Simulation summary

ωB97X-D3(BJ) gives gaseous ZrCl3(NSi2H6)⁺ (doublet, cation of: trichloro(disilylamido)zirconium) a Zr-Cl distance (center to ligand) of 2.289 Å, a Zr-N distance of 2.168 Å, a smallest Cl-Zr-Cl angle of 115 degrees, a largest Cl-Zr-Cl angle of 116 degrees, a smallest Cl-Zr-N angle of 102 degrees and a largest Cl-Zr-N angle of 103 degrees. ωB97X-D3(BJ) gives gaseous ZrCl3(OCH2CF3) (name: trichloro(2,2,2-trifluoroethoxo)zirconium) a Zr-Cl distance (center to ligand) of 2.326 Å, a Zr-O distance of 1.888 Å, a Cl-Zr-Cl angle of 110 degrees, a smallest Cl-Zr-O angle of 108 degrees and a largest Cl-Zr-O angle of 109 degrees. ωB97X-D3(BJ) predicts that the pre-reaction complex of the gas-phase ligand exchange ZrCl₄ + Zn(C₂H₅)₂ → Zr(C₂H₅)Cl₃ + Zn(C₂H₅)Cl (singlet state) has a Zr-Cl distance (bond that the reaction breaks) of 2.39 Å, a Zr-Cl Mayer bond order (bond that the reaction breaks) of 0.94, a Zn-C distance (bond that the reaction breaks) of 2.05 Å, a Zn-C Mayer bond order (bond that the reaction breaks) of 0.68, a Zr-C distance (bond that the reaction forms) of 2.51 Å and a Zr-C Mayer bond order (bond that the reaction forms) of 0.38. PBE0-D3(BJ) predicts that gaseous ZrCl(NH2)3 has a Zr-Cl distance (centre to ligand) of 2.391 Å, a Zr-N distance (centre to ligand) of 2.024 Å, an intrinsic atomic orbital charge on the central Zr of 1.46 e and a Bader charge on the central Zr of 2.45 e. ωB97X-D3(BJ) predicts that the transition state of the gas-phase silylation ZrCl4 + SiH4 → Zr(SiH3)Cl3 + HCl (singlet path) has a Zr-Cl distance (breaking bond) of 2.68 Å, a Zr-Cl Mayer bond order (breaking bond) of 0.48, a H-Si distance (breaking bond) of 2.09 Å, a H-Si Mayer bond order (breaking bond) of 0.16, a Zr-Si distance (forming bond) of 2.78 Å and a Zr-Si Mayer bond order (forming bond) of 0.79.